Simulation summary

MgHf2O5 (space group Cmcm) / HSE06 with spin-orbit coupling where it matters, at 300 K / n-type DOS effective mass md* at the HSE06 level 0.49 m₀
AuBe2 (space group Fd-3m) / r2SCAN+rVV10 / theoretical density 10.94 g/cm^3 / formation energy with respect to competing phases 7 meV per atom / cohesive energy Ec 3.98 eV/atom / Fermi-level density of states 0.12 per eV per atom